DFT results

* C2H6NiO6 [P21/c]: r2SCAN+U+rVV10 distance to the convex hull 80 meV atom⁻¹, mass density 2.29 g/cm3
* K2Ni12As7 [P-6]: r2SCAN 4p orbital population per As atom (occupied states) 3.9, As 4p-band center vs. E_F (occupied states) -4.62 eV
* tetragonal tantalum iron germanide (Ta4FeGe) [P4/mcc]: r2SCAN unscreened plasma frequency 1.72 eV, root mean square (RMS) electron velocity on the Fermi surface 1.83 ×10⁵ m/s, ρλ 34.8 ×10⁻¹⁶ Ω m², ω_p,min 1.65 eV, max. plasma freq. 1.84 eV, ρλ along the most favorable axis 33.1 ×10⁻¹⁶ Ω m²
* orthorhombic lanthanum iridium silicide (La2Ir5Si4) [Fmmm]: r2SCAN volume per atom 17.9 A^3/atom
* orthorhombic Y-Cu-Al compound Y6Cu5Al [Cmmm]: r2SCAN ⟨q_Bader⟩(Y) 1.49 e, ⟨q_Bader⟩(Cu) -1.51 e, ⟨q_Bader⟩(Al) -1.39 e
* Ca2Pd6Ge [C2/m]: r2SCAN formation enthalpy -0.67 eV per atom
* monoclinic AsO4Pd [C2/c]: HSE06 maximum absolute site-projected moment within Pd spheres 0.52 μ_B, maximum absolute site-projected moment within O spheres 0.15 μ_B
* HfMo [Imma]: r2SCAN imaginary part of the interband dielectric function at 0.5 eV 90, imaginary part of the interband dielectric function at 0.75 eV 51, imaginary part of the interband dielectric function at 1 eV 30, imaginary part of the interband dielectric function at 1.25 eV 25, imaginary part of the interband dielectric function at 1.5 eV 19, imaginary part of the interband dielectric function at 2 eV 17
* orthorhombic cesium potassium sulfide (CsKS) [Pnma]: r2SCAN+rVV10 computed electronic band gap 3.10 eV
* monoclinic N5OU6 [C2/m]: r2SCAN magnitude of the U spin magnetic moment with spin-orbit coupling 1.43 μ_B
* orthorhombic CdI2O6 [P212121]: r2SCAN+rVV10 computed minimum direct band gap 3.83 eV, computed band-gap energy (incl. SOC) 3.66 eV
* Y2ScRh5Si2 [P4/mbm]: r2SCAN volume per atom 16.7 A^3/atom